Simulation summary

When gaseous IrH(PF3)4 (10 Pa in 100 Pa of N2) is calculated with unimolecular rate theory on r²SCAN-D4//PBE0-D3(BJ) (remark: the same calculation in ωB97M-V missed its lab check on main-group rates), the upper-limit log10 k_tot (k_tot in s⁻¹), single-step unimolecular dissociation, all channels, 200 °C is 0.5.